Relaxed structures from a DFT study of SiH2CH3 adsorbed on Si-terminated tetragonal MoSi2(112) precovered with 6.5 Br per nm²

They can include metastable forms and reference structures, such as a clean host or a free molecule. Learned potentials proposed many of the starting structures, and made any amorphous part.

A slab (Br8CH5Mo24Si61), relaxed in rev-vdW-DF2 with the first 48 atoms held:
99
Lattice="12.8556 0 0 -3.222 9.6417 0 0 0 25" pbc="T T F"
Si 3.178 3.18 6
Si 9.606 3.18 6
Si -0.039 6.394 6
Si 6.389 6.394 6
Si 3.172 9.608 6
Si 9.6 9.608 6
Si 5.609 2.397 6.673
Si 12.036 2.397 6.673
Si 2.392 5.611 6.673
Si 8.82 5.611 6.673
Si -0.825 8.825 6.673
Si 5.603 8.825 6.673
Mo 1.581 1.583 7.321
Mo 8.009 1.583 7.321
Mo 4.793 4.797 7.321
Mo 11.22 4.797 7.321
Mo 1.576 8.011 7.321
Mo 8.004 8.011 7.321
Si 3.982 0.769 7.968
Si 10.41 0.769 7.968
Si 0.765 3.983 7.968
Si 7.193 3.983 7.968
Si 3.977 7.197 7.968
Si 10.404 7.197 7.968
Si 3.196 3.199 8.641
Si 9.624 3.199 8.641
Si -0.02 6.413 8.641
Si 6.407 6.413 8.641
Si 3.191 9.627 8.641
Si 9.619 9.627 8.641
Mo 5.597 2.385 9.289
Mo 12.024 2.385 9.289
Mo 2.38 5.599 9.289
Mo 8.808 5.599 9.289
Mo -0.836 8.813 9.289
Mo 5.591 8.813 9.289
Si 1.57 1.571 9.937
Si 7.997 1.571 9.937
Si 4.781 4.785 9.937
Si 11.209 4.785 9.937
Si 1.564 7.999 9.937
Si 7.992 7.999 9.937
Si 4 0.787 10.609
Si 10.428 0.787 10.609
Si 0.784 4.001 10.609
Si 7.212 4.001 10.609
Si 3.995 7.215 10.609
Si 10.423 7.215 10.609
Mo 9.629 3.205 11.249
Mo -0.032 6.413 11.236
Mo 3.187 3.179 11.253
Mo 6.395 6.415 11.268
Mo 3.186 9.6 11.262
Mo 9.623 9.605 11.287
Si 5.621 8.828 11.844
Si -0.801 2.402 11.869
Si 5.57 2.403 11.886
Si 2.353 5.589 11.853
Si 8.827 5.609 11.866
Si -0.89 8.885 11.881
Si -1.612 4.828 12.591
Si 1.758 7.943 12.566
Si 8.022 1.573 12.735
Si 4.809 4.747 12.736
Si 8.031 7.998 12.705
Si 1.643 1.627 12.768
Mo 10.424 0.801 13.084
Mo 7.229 3.993 13.115
Mo 4.069 0.823 13.242
Mo 0.762 4.019 13.153
Mo 10.439 7.143 13.26
Mo 4.077 7.227 13.27
Si 12.729 0.256 13.837
Si 9.622 3.137 13.813
Si 6.478 6.335 13.835
Si 3.263 9.578 13.815
Si -0.08 8.056 13.952
Si 3.089 2.995 14.275
Si 2.654 5.337 14.264
Si 5.934 8.739 14.418
Si 6.016 2.253 14.479
Si 11.946 2.536 14.53
Si 8.909 5.442 14.483
Si -0.344 5.811 14.525
Br 9.922 8.44 15.615
H 2.499 5.685 15.841
Si 3.791 6.887 15.822
Br 0.423 9.472 15.762
Br 2.494 2.862 16.546
H 2.853 7.764 16.582
Br 6.222 2.158 16.739
H 4.657 4.726 16.718
Br 8.748 5.33 16.75
H 5.935 5.97 16.747
Br 5.815 8.959 16.708
Br 11.713 2.211 16.769
Br -0.419 5.846 16.799
C 4.864 5.788 16.909
H 4.633 6.001 17.964

A slab (Br8CH5Mo24Si61), relaxed in rev-vdW-DF2 with the first 48 atoms held:
99
Lattice="12.8556 0 0 -3.222 9.6417 0 0 0 25" pbc="T T F"
Si 3.178 3.18 6
Si 9.606 3.18 6
Si -0.039 6.394 6
Si 6.389 6.394 6
Si 3.172 9.608 6
Si 9.6 9.608 6
Si 5.609 2.397 6.673
Si 12.036 2.397 6.673
Si 2.392 5.611 6.673
Si 8.82 5.611 6.673
Si -0.825 8.825 6.673
Si 5.603 8.825 6.673
Mo 1.581 1.583 7.321
Mo 8.009 1.583 7.321
Mo 4.793 4.797 7.321
Mo 11.22 4.797 7.321
Mo 1.576 8.011 7.321
Mo 8.004 8.011 7.321
Si 3.982 0.769 7.968
Si 10.41 0.769 7.968
Si 0.765 3.983 7.968
Si 7.193 3.983 7.968
Si 3.977 7.197 7.968
Si 10.404 7.197 7.968
Si 3.196 3.199 8.641
Si 9.624 3.199 8.641
Si -0.02 6.413 8.641
Si 6.407 6.413 8.641
Si 3.191 9.627 8.641
Si 9.619 9.627 8.641
Mo 5.597 2.385 9.289
Mo 12.024 2.385 9.289
Mo 2.38 5.599 9.289
Mo 8.808 5.599 9.289
Mo -0.836 8.813 9.289
Mo 5.591 8.813 9.289
Si 1.57 1.571 9.937
Si 7.997 1.571 9.937
Si 4.781 4.785 9.937
Si 11.209 4.785 9.937
Si 1.564 7.999 9.937
Si 7.992 7.999 9.937
Si 4 0.787 10.609
Si 10.428 0.787 10.609
Si 0.784 4.001 10.609
Si 7.212 4.001 10.609
Si 3.995 7.215 10.609
Si 10.423 7.215 10.609
Mo 9.612 3.199 11.236
Mo 3.196 9.633 11.249
Mo 3.184 3.201 11.268
Mo -0.025 6.386 11.262
Mo 6.412 6.391 11.287
Mo 9.609 9.607 11.253
Si 2.41 5.614 11.844
Si 5.615 2.396 11.866
Si 11.997 2.376 11.853
Si 8.754 5.671 11.881
Si -0.863 8.83 11.886
Si 5.621 8.83 11.869
Si 8.032 1.614 12.591
Si -1.453 4.729 12.566
Si 1.598 1.532 12.737
Si 4.819 4.784 12.705
Si 1.589 8.001 12.735
Si 8.065 8.055 12.768
Mo 4.017 0.779 13.115
Mo 3.991 7.229 13.084
Mo 10.406 0.805 13.153
Mo -2.365 7.25 13.242
Mo 7.228 3.928 13.26
Mo 0.866 4.013 13.27
Si 3.267 3.122 13.836
Si 0.052 6.364 13.815
Si 6.296 6.685 13.837
Si 3.189 9.565 13.813
Si 9.564 4.842 13.952
Si -0.557 2.123 14.263
Si 9.512 9.423 14.275
Si 2.721 5.527 14.418
Si 5.697 2.228 14.483
Si 9.3 2.597 14.525
Si -0.417 8.68 14.479
Si 5.512 8.964 14.53
Br 6.711 5.226 15.615
H -0.711 2.471 15.842
Si 0.579 3.671 15.821
Br 10.067 6.258 15.762
Br 8.919 9.291 16.546
H -0.354 4.549 16.584
H 1.484 1.508 16.669
Br 2.605 5.751 16.708
Br -0.21 8.582 16.739
Br 5.536 2.116 16.75
Br 9.225 2.632 16.799
H 2.723 2.786 16.776
Br 5.282 8.639 16.769
C 1.655 2.568 16.901
H 1.388 2.736 17.956

A slab (Br8CH5Mo24Si61), relaxed in rev-vdW-DF2 with the first 48 atoms held:
99
Lattice="12.8556 0 0 -3.222 9.6417 0 0 0 25" pbc="T T F"
Si 3.178 3.18 6
Si 9.606 3.18 6
Si -0.039 6.394 6
Si 6.389 6.394 6
Si 3.172 9.608 6
Si 9.6 9.608 6
Si 5.609 2.397 6.673
Si 12.036 2.397 6.673
Si 2.392 5.611 6.673
Si 8.82 5.611 6.673
Si -0.825 8.825 6.673
Si 5.603 8.825 6.673
Mo 1.581 1.583 7.321
Mo 8.009 1.583 7.321
Mo 4.793 4.797 7.321
Mo 11.22 4.797 7.321
Mo 1.576 8.011 7.321
Mo 8.004 8.011 7.321
Si 3.982 0.769 7.968
Si 10.41 0.769 7.968
Si 0.765 3.983 7.968
Si 7.193 3.983 7.968
Si 3.977 7.197 7.968
Si 10.404 7.197 7.968
Si 3.196 3.199 8.641
Si 9.624 3.199 8.641
Si -0.02 6.413 8.641
Si 6.407 6.413 8.641
Si 3.191 9.627 8.641
Si 9.619 9.627 8.641
Mo 5.597 2.385 9.289
Mo 12.024 2.385 9.289
Mo 2.38 5.599 9.289
Mo 8.808 5.599 9.289
Mo -0.836 8.813 9.289
Mo 5.591 8.813 9.289
Si 1.57 1.571 9.937
Si 7.997 1.571 9.937
Si 4.781 4.785 9.937
Si 11.209 4.785 9.937
Si 1.564 7.999 9.937
Si 7.992 7.999 9.937
Si 4 0.787 10.609
Si 10.428 0.787 10.609
Si 0.784 4.001 10.609
Si 7.212 4.001 10.609
Si 3.995 7.215 10.609
Si 10.423 7.215 10.609
Mo 3.18 3.198 11.228
Mo 3.181 9.606 11.246
Mo 9.611 3.199 11.265
Mo -0.015 6.391 11.291
Mo 6.403 6.392 11.26
Mo 9.63 9.633 11.254
Si 5.528 2.403 11.851
Si 12.053 2.393 11.865
Si 8.835 5.606 11.856
Si 2.33 5.663 11.882
Si -0.812 8.829 11.874
Si 5.564 8.821 11.924
Si 1.611 1.615 12.592
Si 4.981 4.742 12.558
Si 8.088 1.534 12.663
Si 11.241 4.777 12.725
Si 1.638 8.043 12.73
Si 8.012 8.024 12.729
Mo 10.459 0.782 13.11
Mo 10.41 7.222 13.091
Mo 3.986 0.786 13.164
Mo 0.805 3.928 13.248
Mo 7.295 4.043 13.24
Mo 4.058 7.24 13.242
Si 9.688 3.119 13.841
Si 6.495 6.394 13.814
Si -0.14 6.694 13.83
Si 9.62 9.568 13.828
Si 3.147 4.794 13.932
Si 6.115 1.874 14.093
Si 2.996 9.24 14.414
Si -0.748 2.262 14.475
Si 2.875 2.559 14.541
Si 9.168 5.515 14.46
Si 5.983 8.672 14.529
Si -0.912 8.965 14.537
Br 0.341 5.256 15.595
Br 6.537 3.373 15.833
Br 3.71 6.178 15.764
Br 11.902 2.264 16.739
Br 9.185 5.553 16.733
Br 2.65 9.273 16.7
Br 2.758 2.617 16.808
Br -1.081 8.631 16.778
Si 6.474 8.798 16.849
H 7.97 8.814 16.753
H 9.219 0.5 17.297
H 6.222 6.456 17.69
C 5.939 7.455 18.048
H 4.857 7.484 18.232
H 6.459 7.635 19.003

A slab (Br8CH5Mo24Si61), relaxed in rev-vdW-DF2 with the first 48 atoms held:
99
Lattice="12.8556 0 0 -3.222 9.6417 0 0 0 25" pbc="T T F"
Si 3.178 3.18 6
Si 9.606 3.18 6
Si -0.039 6.394 6
Si 6.389 6.394 6
Si 3.172 9.608 6
Si 9.6 9.608 6
Si 5.609 2.397 6.673
Si 12.036 2.397 6.673
Si 2.392 5.611 6.673
Si 8.82 5.611 6.673
Si -0.825 8.825 6.673
Si 5.603 8.825 6.673
Mo 1.581 1.583 7.321
Mo 8.009 1.583 7.321
Mo 4.793 4.797 7.321
Mo 11.22 4.797 7.321
Mo 1.576 8.011 7.321
Mo 8.004 8.011 7.321
Si 3.982 0.769 7.968
Si 10.41 0.769 7.968
Si 0.765 3.983 7.968
Si 7.193 3.983 7.968
Si 3.977 7.197 7.968
Si 10.404 7.197 7.968
Si 3.196 3.199 8.641
Si 9.624 3.199 8.641
Si -0.02 6.413 8.641
Si 6.407 6.413 8.641
Si 3.191 9.627 8.641
Si 9.619 9.627 8.641
Mo 5.597 2.385 9.289
Mo 12.024 2.385 9.289
Mo 2.38 5.599 9.289
Mo 8.808 5.599 9.289
Mo -0.836 8.813 9.289
Mo 5.591 8.813 9.289
Si 1.57 1.571 9.937
Si 7.997 1.571 9.937
Si 4.781 4.785 9.937
Si 11.209 4.785 9.937
Si 1.564 7.999 9.937
Si 7.992 7.999 9.937
Si 4 0.787 10.609
Si 10.428 0.787 10.609
Si 0.784 4.001 10.609
Si 7.212 4.001 10.609
Si 3.995 7.215 10.609
Si 10.423 7.215 10.609
Mo 3.187 3.178 11.245
Mo -0.037 6.413 11.228
Mo 9.634 3.204 11.251
Mo 6.395 6.412 11.266
Mo 3.187 9.607 11.262
Mo 9.626 9.605 11.296
Si 5.568 2.392 11.927
Si 12.046 2.402 11.874
Si 2.309 5.618 11.856
Si 8.837 5.609 11.863
Si 5.617 8.818 11.858
Si -0.883 8.872 11.883
Si -1.606 4.829 12.593
Si 1.764 7.956 12.561
Si 1.643 1.612 12.715
Si 8.015 1.597 12.725
Si 4.874 4.75 12.654
Si 8.026 7.991 12.729
Mo 10.411 0.793 13.09
Mo 7.244 3.999 13.11
Mo 4.063 0.81 13.246
Mo 0.768 3.998 13.16
Mo 10.447 7.142 13.247
Mo 4.078 7.255 13.24
Si 12.715 0.275 13.834
Si 9.622 3.135 13.82
Si 6.476 6.335 13.844
Si 3.279 9.612 13.819
Si -0.066 8.019 13.944
Si 2.91 5.066 14.091
Si 2.965 2.789 14.418
Si 5.985 2.262 14.53
Si 11.933 2.544 14.54
Si 8.911 5.467 14.467
Si -0.329 5.779 14.535
Si 5.949 8.727 14.465
Br 9.997 8.479 15.595
Br 3.316 6.573 15.829
Br 0.548 9.377 15.782
Br 2.462 2.751 16.665
Br 8.765 5.434 16.736
Br 5.964 8.739 16.736
H 7.907 2.25 16.833
Br 11.684 2.217 16.776
Br -0.427 5.832 16.804
Si 6.41 2.305 16.87
H 5.832 4.732 17.099
H 5.913 1.065 17.543
C 5.788 3.846 17.748
H 4.751 3.704 18.077
H 6.418 4.042 18.628

A slab (Br8CH5Mo24Si61), relaxed in rev-vdW-DF2 with the first 48 atoms held:
99
Lattice="12.8556 0 0 -3.222 9.6417 0 0 0 25" pbc="T T F"
Si 3.178 3.18 6
Si 9.606 3.18 6
Si -0.039 6.394 6
Si 6.389 6.394 6
Si 3.172 9.608 6
Si 9.6 9.608 6
Si 5.609 2.397 6.673
Si 12.036 2.397 6.673
Si 2.392 5.611 6.673
Si 8.82 5.611 6.673
Si -0.825 8.825 6.673
Si 5.603 8.825 6.673
Mo 1.581 1.583 7.321
Mo 8.009 1.583 7.321
Mo 4.793 4.797 7.321
Mo 11.22 4.797 7.321
Mo 1.576 8.011 7.321
Mo 8.004 8.011 7.321
Si 3.982 0.769 7.968
Si 10.41 0.769 7.968
Si 0.765 3.983 7.968
Si 7.193 3.983 7.968
Si 3.977 7.197 7.968
Si 10.404 7.197 7.968
Si 3.196 3.199 8.641
Si 9.624 3.199 8.641
Si -0.02 6.413 8.641
Si 6.407 6.413 8.641
Si 3.191 9.627 8.641
Si 9.619 9.627 8.641
Mo 5.597 2.385 9.289
Mo 12.024 2.385 9.289
Mo 2.38 5.599 9.289
Mo 8.808 5.599 9.289
Mo -0.836 8.813 9.289
Mo 5.591 8.813 9.289
Si 1.57 1.571 9.937
Si 7.997 1.571 9.937
Si 4.781 4.785 9.937
Si 11.209 4.785 9.937
Si 1.564 7.999 9.937
Si 7.992 7.999 9.937
Si 4 0.787 10.609
Si 10.428 0.787 10.609
Si 0.784 4.001 10.609
Si 7.212 4.001 10.609
Si 3.995 7.215 10.609
Si 10.423 7.215 10.609
Mo -0.008 6.409 11.249
Mo 6.386 6.417 11.245
Mo 3.213 3.198 11.292
Mo 9.621 3.177 11.275
Mo 3.199 9.612 11.296
Mo 9.605 9.628 11.265
Si -0.801 8.825 11.848
Si 12.023 2.389 11.864
Si 2.395 5.619 11.866
Si 8.8 5.627 11.913
Si 5.541 8.841 11.887
Si 5.607 2.395 11.984
Si 8.101 1.569 12.595
Si 4.854 4.848 12.643
Si 8.151 7.961 12.58
Si 1.558 1.564 12.749
Si 11.202 4.8 12.71
Si 1.567 8 12.689
Mo 3.962 0.739 13.138
Mo 0.745 3.995 13.094
Mo 7.274 4.027 13.144
Mo -2.38 7.22 13.118
Mo 10.482 0.822 13.231
Mo 3.984 7.168 13.275
Si 3.041 3.41 13.772
Si -0.053 6.337 13.823
Si 6.261 0.157 13.867
Si 9.656 3.168 13.852
Si -3.178 9.548 13.852
Si 6.315 8.038 13.998
Si -0.686 8.718 14.447
Si -0.515 2.299 14.467
Si 9.176 5.459 14.523
Si 2.212 5.669 14.506
Si 6.13 5.761 14.545
Si 6.877 2.29 14.749
Br 3.873 2.152 15.531
Br 3.458 8.342 15.688
Br 6.747 9.565 15.769
Br -0.462 2.286 16.74
Br -0.58 8.682 16.725
Br 2.012 5.401 16.758
H -1.704 5.522 16.78
Br 5.738 5.597 16.781
Si 9.653 5.583 16.842
Br 7.292 2.076 16.954
H 9.313 8.052 16.998
H 9.151 4.393 17.589
C 9.08 7.186 17.633
H 7.998 7.164 17.818
H 9.599 7.324 18.594

A slab (Br8Mo24Si60), relaxed in rev-vdW-DF2 with the first 48 atoms held:
92
Lattice="12.8556 0 0 -3.222 9.6417 0 0 0 25" pbc="T T F"
Si 3.178 3.18 6
Si 9.606 3.18 6
Si -0.039 6.394 6
Si 6.389 6.394 6
Si 3.172 9.608 6
Si 9.6 9.608 6
Si 5.609 2.397 6.673
Si 12.036 2.397 6.673
Si 2.392 5.611 6.673
Si 8.82 5.611 6.673
Si -0.825 8.825 6.673
Si 5.603 8.825 6.673
Mo 1.581 1.583 7.321
Mo 8.009 1.583 7.321
Mo 4.793 4.797 7.321
Mo 11.22 4.797 7.321
Mo 1.576 8.011 7.321
Mo 8.004 8.011 7.321
Si 3.982 0.769 7.968
Si 10.41 0.769 7.968
Si 0.765 3.983 7.968
Si 7.193 3.983 7.968
Si 3.977 7.197 7.968
Si 10.404 7.197 7.968
Si 3.196 3.199 8.641
Si 9.624 3.199 8.641
Si -0.02 6.413 8.641
Si 6.407 6.413 8.641
Si 3.191 9.627 8.641
Si 9.619 9.627 8.641
Mo 5.597 2.385 9.289
Mo 12.024 2.385 9.289
Mo 2.38 5.599 9.289
Mo 8.808 5.599 9.289
Mo -0.836 8.813 9.289
Mo 5.591 8.813 9.289
Si 1.57 1.571 9.937
Si 7.997 1.571 9.937
Si 4.781 4.785 9.937
Si 11.209 4.785 9.937
Si 1.564 7.999 9.937
Si 7.992 7.999 9.937
Si 4 0.787 10.609
Si 10.428 0.787 10.609
Si 0.784 4.001 10.609
Si 7.212 4.001 10.609
Si 3.995 7.215 10.609
Si 10.423 7.215 10.609
Mo 6.385 6.418 11.241
Mo 3.21 3.196 11.286
Mo 9.622 3.175 11.284
Mo -0.025 6.41 11.261
Mo 3.198 9.612 11.303
Mo 9.612 9.617 11.272
Si -0.8 8.826 11.847
Si 12.028 2.387 11.865
Si 2.401 5.619 11.864
Si 8.78 5.638 11.855
Si 5.54 8.839 11.885
Si 5.602 2.392 11.979
Si 8.099 1.566 12.596
Si 4.843 4.841 12.646
Si 8.148 7.973 12.576
Si 1.571 1.571 12.745
Si 11.235 4.785 12.681
Si 1.573 7.997 12.693
Mo 3.962 0.734 13.148
Mo 0.755 3.997 13.096
Mo 7.27 4.034 13.141
Mo 10.486 0.816 13.227
Mo -2.38 7.231 13.175
Mo 3.988 7.171 13.274
Si 3.057 3.389 13.781
Si -0.028 6.334 13.832
Si -3.171 9.579 13.849
Si 6.264 0.167 13.877
Si 9.67 3.137 13.868
Si 6.317 8.051 13.998
Si 9.152 5.464 14.289
Si -0.492 2.292 14.467
Si 2.256 5.649 14.505
Si 6.109 5.78 14.537
Si -0.657 8.707 14.468
Si 6.896 2.3 14.755
Br 3.887 2.127 15.556
Br 3.47 8.354 15.693
Br 6.803 9.53 15.784
Br -0.506 2.366 16.734
Br -0.721 8.628 16.738
Br 2.084 5.387 16.758
Br 5.881 5.676 16.793
Br 7.427 2.147 16.94
